DFT results

Within PBEsol, Al substituting for Co in Mg2RuCoSb2 in C2/c (1 in 4) is found to have an electronic density of states near the Fermi level (within about 0.4 eV) of 0.544 states/eV per atom, a spin polarization P close to the Fermi level of -1.48 %, a total magnetic moment per cell of 0.745 Bohr magnetons and a maximum local spin moment of 0.474 Bohr magnetons.
Ba₃In₃Ga₂ in P6₃/mmc, hexagonal was studied in HISS, where its electronic density of states near the Fermi level (within about 0.4 eV) equals 0.396 states/eV per atom.
Au substituting for Pd in SrPd4Bi2 in I4/mcm (12.5% Au) was studied in PBEsol, where its electronic density of states near the Fermi level (within about 0.4 eV) equals 0.479 states/eV per atom.
Within PBEsol, a neutral C vacancy (site 2 of 3) in Hf4MoC5 in R-3m (30-atom cell) is found to have an electronic density of states near the Fermi level (within about 0.4 eV) of 0.290 states/eV per atom.
A nickel-for-copper substitution in Sc₂Rh₅CuB₂ in P4/mbm, tetragonal (1/4 substitution) was studied in HSE06, where its electronic density of states near the Fermi level (within about 0.4 eV) equals 0.345 states/eV per atom.
A zinc-for-manganese substitution in L10 MnAl (1/16 substitution) was studied in r²SCAN, where its electronic density of states near the Fermi level (within about 0.4 eV) equals 0.511 states/eV per atom, its spin polarization P close to the Fermi level equals -32.90 %, its total magnetic moment per cell equals 40.51 Bohr magnetons and its maximum local spin moment equals 3.012 Bohr magnetons.
pyrite-type IrO₂ was studied in AM05 (remark: doubtful: the average over energy may be far from the value at the Fermi level itself, and can even change the other way), where its electronic density of states near the Fermi level (within about 0.4 eV) equals 0.627 states/eV per atom.
Within r2SCAN+SOC, a neutral S-on-C antisite in Zr4InC2S in P-6m2 (32-atom cell) is found to have an electronic density of states near the Fermi level (within about 0.4 eV) of 0.273 states/eV per atom.